Calculated properties

| formula | symmetry | case | theory | result |
|---|---|---|---|---|
| Zn4TiSiO8 | F-43m | - | DFT (PBEsol) | atomic volume 10.2 Å³/atom |
| AgGaBr4 | C2/m | isolated sheet, 2 ML | PBE+D3(BJ) | ionization potential 6.01 eV |